Computed values

We ran r²SCAN+rVV10 on CaY2Te3 (space group P-3m1) and found that its density is 5.58 g/cm³, its energy relative to the most stable decomposition products is 19 meV/atom, its cohesive energy (E_coh) is 4.74 eV/atom and its DOS at the Fermi level is 0.389 per eV per atom.
When MnRuP (space group Pnma, orthorhombic) is calculated with r²SCAN, the density is 7.66 g/cm³, the energy relative to the most stable decomposition products is -166 meV/atom, the cohesive energy (E_coh) is 4.98 eV/atom and the DOS at the Fermi level is 0.06 per eV per atom.
When HgZn3Te4 (space group P-43m) is calculated with r²SCAN+rVV10, the density is 6.35 g/cm³, the energy relative to the most stable decomposition products is 10 meV/atom and the cohesive energy (E_coh) is 2.41 eV/atom.
We ran r²SCAN+rVV10 on KNa2P (space group Pmmn, orthorhombic) and found that its density is 1.76 g/cm³, its energy relative to the most stable decomposition products is 28 meV/atom and its cohesive energy (E_coh) is 2.11 eV/atom.
We ran r²SCAN+rVV10 on rock-salt YAs (space group Fm-3m) and found that its density is 5.56 g/cm³, its energy relative to the most stable decomposition products is -294 meV/atom, its cohesive energy (E_coh) is 5.53 eV/atom and its DOS at the Fermi level is 0.08 per eV per atom. In the lab, it shows a density of 5.59 g/cm³ (298 K) and a cohesive energy of 1043 kJ/mol (heats of formation).
We ran r²SCAN+U+rVV10 on Y3VO6 (space group R-3) and found that its density is 5.09 g/cm³ and its energy relative to the most stable decomposition products is 30 meV/atom.
We ran r²SCAN on CaGd2O4 (space group Fd-3m, cubic) and found that its density is 6.03 g/cm³, its energy relative to the most stable decomposition products is 78 meV/atom and its cohesive energy (E_coh) is 6.57 eV/atom.
When Pd4Ge (space group P-1, triclinic) is calculated with r²SCAN, the density is 11.08 g/cm³, the energy relative to the most stable decomposition products is 25 meV/atom, the cohesive energy (E_coh) is 4.39 eV/atom and the DOS at the Fermi level is 0.47 per eV per atom.
When Ni3S2 (space group R32) is calculated with r²SCAN, the density is 6.07 g/cm³, the energy relative to the most stable decomposition products is -43 meV/atom, the cohesive energy (E_coh) is 4.41 eV/atom and the DOS at the Fermi level is 0.40 per eV per atom. As measured, it has a density of 5.82 g/cm³ (heazlewoodite, directly measured, natural mineral) and a cohesive energy of 4.3 eV per atom.
We ran r²SCAN on LaYMg4 (space group F-43m, cubic) and found that its density is 3.33 g/cm³, its energy relative to the most stable decomposition products is 14 meV/atom, its cohesive energy (E_coh) is 2.61 eV/atom and its DOS at the Fermi level is 0.98 per eV per atom.
When CaHf3N4 (space group R-3m, rhombohedral) is calculated with r²SCAN, the density is 10.74 g/cm³, the energy relative to the most stable decomposition products is 11 meV/atom, the cohesive energy (E_coh) is 6.95 eV/atom and the DOS at the Fermi level is 0.19 per eV per atom.
When LaAu3Ga4 (space group P4/mmm, tetragonal) is calculated with r²SCAN+rVV10, the density is 10.50 g/cm³, the energy relative to the most stable decomposition products is 24 meV/atom, the cohesive energy (E_coh) is 4.01 eV/atom and the DOS at the Fermi level is 0.41 per eV per atom.
When Pb4Bi (space group R-3m) is calculated with r²SCAN, the density is 10.98 g/cm³, the energy relative to the most stable decomposition products is 55 meV/atom, the cohesive energy (E_coh) is 2.65 eV/atom and the DOS at the Fermi level is 0.53 per eV per atom.
When GaSi2Sb (space group I-42d, tetragonal) is calculated with r²SCAN+rVV10, the density is 4.26 g/cm³, the energy relative to the most stable decomposition products is 214 meV/atom and the cohesive energy (E_coh) is 3.75 eV/atom.
When KPt2 (space group Fd-3m) is calculated with r²SCAN, the density is 12.26 g/cm³, the energy relative to the most stable decomposition products is 46 meV/atom, the cohesive energy (E_coh) is 4.35 eV/atom and the DOS at the Fermi level is 0.36 per eV per atom.
We ran r²SCAN+U on Ag2CuFeO4 (space group C2/m, monoclinic) and found that its density is 6.66 g/cm³, its energy relative to the most stable decomposition products is 37 meV/atom and its DOS at the Fermi level is 0.28 per eV per atom.
We ran r²SCAN on CdWN2 (space group P63/mmc, hexagonal) and found that its density is 10.66 g/cm³, its energy relative to the most stable decomposition products is 142 meV/atom, its cohesive energy (E_coh) is 4.86 eV/atom and its DOS at the Fermi level is 0.23 per eV per atom.
When Li3Ba2AgBi4 (space group P-4m2, tetragonal) is calculated with r²SCAN+rVV10, the density is 7.39 g/cm³, the energy relative to the most stable decomposition products is -1 meV/atom, the cohesive energy (E_coh) is 3.02 eV/atom and the DOS at the Fermi level is 0.35 per eV per atom.
We ran r²SCAN on DyInO3 (space group Pnma) and found that its density is 8.39 g/cm³ and its energy relative to the most stable decomposition products is 40 meV/atom.
We ran r²SCAN on CrCoB3 (space group Cmcm) and found that its density is 6.21 g/cm³, its energy relative to the most stable decomposition products is 6 meV/atom, its cohesive energy (E_coh) is 5.68 eV/atom and its DOS at the Fermi level is 0.36 per eV per atom.
When CaZr5O11 (space group Cmcm, orthorhombic) is calculated with r²SCAN, the density is 4.52 g/cm³, the energy relative to the most stable decomposition products is 81 meV/atom and the cohesive energy (E_coh) is 7.25 eV/atom.
We ran r²SCAN on Y2InSn3 (space group Cmmm) and found that its density is 6.94 g/cm³, its energy relative to the most stable decomposition products is 19 meV/atom, its cohesive energy (E_coh) is 4.02 eV/atom and its DOS at the Fermi level is 0.42 per eV per atom.
We ran r²SCAN on CoGeS (space group P21/c, monoclinic) and found that its density is 6.34 g/cm³, its energy relative to the most stable decomposition products is 24 meV/atom and its cohesive energy (E_coh) is 4.19 eV/atom.
When SrRh2O4 (space group Pnma) is calculated with r²SCAN, the density is 7.38 g/cm³, the energy relative to the most stable decomposition products is -36 meV/atom and the cohesive energy (E_coh) is 5.04 eV/atom.